Computed values

DFT (LDA) run on rhombohedral Ag1 F2 K1 (R3̄m, rhombohedral) finished: one-third of the trace of the high-frequency dielectric tensor = 2.644, directionally averaged long-wavelength refractive index = 1.626, refractive index difference ne − no = -0.077
r²SCAN+D4+SOC run on Mg2CuAlSe4 (I-42m), -3% biaxial strain in the (100) plane finished: strain energy per atom = 8.765 meV per atom, average in-plane stress (σxx + σyy)/2 (tensile > 0) = -2.025 GPa
PET-OMAD-S (machine-learned potential) run on TaW3 (Immm), -1% biaxial strain in the (001) plane finished: strain energy per atom = 4.239 meV per atom, average in-plane stress (σxx + σyy)/2 (tensile > 0) = -4.266 GPa
rev-vdW-DF2 run on PSeCl (R3m) finished: me* = 0.29 m0
DFT-HSE06 run on cubic Ag1 Pd1 Sn1 Zr1 (F4̄3m, cubic) finished: lowest optical phonon frequency at Γ (imaginary shown as negative) = 96.44 1/cm
DFT-HSE06 run on orthorhombic Ge1 Te2 (Fdd2, orthorhombic), +3% biaxial strain in the (001) plane finished: calculated lowest direct band-gap energy E_dir = 1.472 eV
DFT-PBEsol run on Sn6Si3Ge (R3m), at 1.5 GPa (remark: without LO-TO splitting) finished: maximum zone-center phonon frequency (no LO-TO splitting) = 366 1/cm
DFT-PBEsol run on monoclinic Mg3 O4 V1 (P2/c, monoclinic) finished: magnetic moment = 0.00 μB per atom
SevenNet-l3i5 (machine-learned potential) run on monoclinic Al5 Nb1 (Cm, monoclinic) finished: K0 = 93 GPa
MS-B86bl run on tetragonal Pb3 Se4 Zn1 (I4̄2m, tetragonal) finished: mean atomic volume = 35.6 Å³/atom
DFT-r2SCAN run on monoclinic ordered Lu₂In₀.₅Ga₀.₅N₃ (P2/m, monoclinic) (remark: without LO-TO splitting) finished: maximum zone-center phonon frequency (no LO-TO splitting) = 620 1/cm
PET-OMat-S+D3(BJ) (machine-learned potential) run on Sb4Se4Br3Cl (P3m1) finished: mean atomic volume = 29.3 Å³/atom
DFT-PBEsol run on rhombohedral Ba1 Si1 Zn2 (R3̄m, rhombohedral), on the lattice of BaCu2Si finished: ab-plane ρ × λ = 12.09 10⁻¹⁶ Ω m², ρ × λ parallel to the c axis = 16.03 10⁻¹⁶ Ω m²
HISS+SOC run on tetragonal Mg1 Ti1 Zn1 (P4/nmm, tetragonal) finished: DOS near EF (about ±0.2 eV) = 0.427 states/eV per atom
PET-OMAD-S+D3(BJ) (machine-learned potential) run on Li2Nb2Se3S (P3m1) finished: mean atomic volume = 16.1 Å³/atom
DFT-r2SCAN run on orthorhombic Br2 Cl2 Cs2 Pt1 (Pmm2, orthorhombic), -3% biaxial strain in the (001) plane finished: lowest optical phonon frequency at Γ (imaginary shown as negative) = 51.19 1/cm, one-third of the trace of the high-frequency dielectric tensor = 2.727, directionally averaged long-wavelength refractive index = 1.651